{"compound": "Sr3In4Ga2 (010) surface", "space_group": "C2/m, no. 12", "system": "4.9-Å-thick slab", "method": "optB88-vdW", "N(E) within ~0.2 eV of E_F [states/eV per atom]": 0.686}
{"compound": "FePt4Pd", "system": "(101) film, t ≈ 11 Å, outermost Pt atoms replaced with Co", "method": "PBEsol", "N(E) within ~0.2 eV of E_F [states/eV per atom]": 1.247, "spin polarisation in the vicinity of the Fermi level [%]": -29.60, "maximum local spin moment [μB]": 2.998}
{"compound": "SrNiAgGe", "space_group": "P4/nmm, no. 129", "method": "r²SCAN", "N(E) within ~0.2 eV of E_F [states/eV per atom]": 0.621}
{"compound": "TaNb2 (010) surface", "space_group": "Cmmm, no. 65", "system": "6.9-Å-thick slab", "method": "HSE06", "N(E) within ~0.2 eV of E_F [states/eV per atom]": 0.999}
{"compound": "Co2Ag2Cu", "system": "(001) film, about 11 Å thick (on the ordered crystal's own axes)", "method": "TM", "N(E) within ~0.2 eV of E_F [states/eV per atom]": 0.816, "spin polarisation in the vicinity of the Fermi level [%]": -63.10, "maximum local spin moment [μB]": 1.824}
{"compound": "CoAg2Cu2 (001) surface", "space_group": "I4/mmm, no. 139", "system": "9.0-Å-thick slab", "method": "GAM", "N(E) within ~0.2 eV of E_F [states/eV per atom]": 0.806, "spin polarisation in the vicinity of the Fermi level [%]": -65.36, "maximum local spin moment [μB]": 1.890}
{"compound": "MgSc3Zn", "system": "(010) film, about 10 Å thick ({001} on the underlying tetragonal axes), with Y for the outermost Sc", "method": "HSE06", "N(E) within ~0.2 eV of E_F [states/eV per atom]": 0.617}
{"compound": "ZrTi4", "space_group": "I4/m", "system": "(100) surface, 13.1 Å film", "method": "optB88-vdW", "N(E) within ~0.2 eV of E_F [states/eV per atom]": 1.522}
{"compound": "RhBi4 (110) surface", "space_group": "P4/nbm, no. 125", "system": "19.9-Å-thick slab", "method": "HSE12s", "remark": "doubtful", "N(E) within ~0.2 eV of E_F [states/eV per atom]": 0.410}
{"compound": "IrNiCu2 (110) surface", "space_group": "P4mm, no. 99", "system": "3.7-Å-thick slab", "method": "HSE12s", "N(E) within ~0.2 eV of E_F [states/eV per atom]": 0.281, "spin polarisation in the vicinity of the Fermi level [%]": -24.93, "maximum local spin moment [μB]": 1.606}
{"compound": "Mo2SeTe3", "space_group": "Pm, no. 6", "system": "sheet, 2 monolayers", "method": "HSE06+D3(BJ)", "N(E) within ~0.2 eV of E_F [states/eV per atom]": 0.137}
{"compound": "NiCuTe", "space_group": "F-43m", "system": "(110) surface, 6.1 Å film", "method": "LDA", "N(E) within ~0.2 eV of E_F [states/eV per atom]": 0.826}
{"compound": "TiAl2", "space_group": "Pmmn, no. 59", "method": "SG4", "N(E) within ~0.2 eV of E_F [states/eV per atom]": 0.719}
{"compound": "SrIrNiZn", "system": "(11-20) film, t ≈ 8 Å, outermost Ir atoms replaced with Co", "method": "r²SCAN", "N(E) within ~0.2 eV of E_F [states/eV per atom]": 0.579, "spin polarisation in the vicinity of the Fermi level [%]": -23.00, "maximum local spin moment [μB]": 2.016}
{"compound": "ThPtIn", "space_group": "P-62m, no. 189", "method": "N12", "N(E) within ~0.2 eV of E_F [states/eV per atom]": 0.445}
{"compound": "IrCoAl2", "system": "(110) film, t ≈ 10 Å, outermost Al atoms replaced with Cu", "method": "PBEsol", "N(E) within ~0.2 eV of E_F [states/eV per atom]": 0.634, "spin polarisation in the vicinity of the Fermi level [%]": -17.37, "maximum local spin moment [μB]": 0.776}